Calculated properties

monoclinic hafnium oxide, Co_Hf defect, charge 0, spin 5/2, about C1 symmetry, nucleus: O with 1 Co at 2.13 Å and 2 Hf at 2.22 to 2.25 Å, 2.13 Å from the atom with the most spin by PBEsol on HSE06 geometries (remark: a lower, rearranged state exists) => ¹⁷O isotropic hyperfine coupling constant -13.6 MHz, ¹⁷O anisotropic hfi parameter (A∥ − a)/2 -10.7 MHz, CQ(¹⁷O) -4.93 MHz, atomic spin population (Voronoi partitioning) 0.590 electrons
otherwise H-covered Si(111), band of the rock of GeH3 bonded to Si (mixed with the motion of the slab's own bonds; 2 modes per cell) at the reacting site after the step GeH4(g) → GeH3* + H* (at two neighbouring top atoms (bare Si and bare Si)), 1.2 nm² cell by r²SCAN+rVV10 (remark: not checked against measurements; this method's intensities are noisy on Si and Ge, and weak ones by twofold or more; the product may have lower forms; less sure, as it couples to atoms that were held) => IR band intensity per simulation cell (electric field along the surface normal) 0.2 km/mol
reduced-density amorphous InGaZnO4 (ρ = 5.24 g cm⁻³), O atom (bonded to 2 In and 1 Ga; 2.93 Å from the defect) at an O vacancy holding one H (charge -1; as H on metal; the missing O was bonded to 2 Ga and 1 Zn; nearest metals Ga at 1.4 Å, Ga at 1.4 Å, Zn at 1.9 Å, Ga at 3.8 Å and In at 3.8 Å) by HSE06 on r²SCAN geometries (remark: such values missed their lab check; a learned potential made the glass; metals trap two of the electrons, and in HSE06 such forms are almost never as stable as charge +1) => ¹⁷O quadrupole coupling C_Q (eQV_zz/h) 5.18 MHz
an isolated pair of neutral Mg and S atoms, lowest electronic state found, relative to the separate atoms by scalar-relativistic PBE0 (remark: not checked against measurements) => interaction energy at a separation of 0.9 Å 72.90 eV, interaction energy at a separation of 1 Å 49.47 eV, interaction energy at a separation of 1.1 Å 34.27 eV, interaction energy at a separation of 1.2 Å 23.66 eV, interaction energy at a separation of 1.3 Å 15.83 eV, interaction energy at a separation of 1.4 Å 9.960 eV
gas-phase dissociative ionization e⁻ + C2H3F → CHF=CH + H⁺ + 2 e⁻, parent molecule: fluoroethylene by B2GP-PLYP-D3(BJ)//ωB97X-D3(BJ) (remark: this method's mean absolute error is over its lab check's limit) => thermochemical threshold Eth(0 K) 18.43 eV
Pbca Hf0.5Zr0.5O2 with 6.25% Al cation-site substitution, 1.56% compensating O-site vacancies and 3.12% uncompensated O-site vacancies, stress-free, one quasi-random Hf15Zr15Al2O61 cell by HSE06 on r²SCAN+rVV10 geometries (remark: not checked against measurements) => shift of the highest occupied level from its position in the polar Pca2_1 phase, using anion alignment 0.16 eV, conduction-band offset relative to the polar Pca21 phase (anion-aligned) 0.08 eV
Ta(NH2)F3(ads) → Ta(NH2)F2(ads) + F(ads) on ε-TaN(10-11) (N termination) by RPBE//rev-vdW-DF2 (remark: this method puts whole depositions too far uphill) => ΔEr (each adsorbed species calculated separately) -0.58 eV
bare anatase TiO2(101) surface, reaction Ti* + SiCl4(g) → [1 Si in Ti's place]* + TiCl4(g) at a top Ti atom (originally bonded to 5 O), 1.55 nm² cell by RPBE//r²SCAN+rVV10 (remark: not checked against measurements) => reaction energy for the conversion step -0.11 eV